Simulation summary

C3 Hf2 N4 Zr5 (R3m), pressure: 12 GPa
functional: DFT-PBEsol
density of states within about 0.4 eV of the Fermi level: 0.235 states/eV per atom

Cu4 In1 Sb1 Sn2 (Pmm2)
functional: DFT-PBEsol
elastic Debye temperature: 252.4 K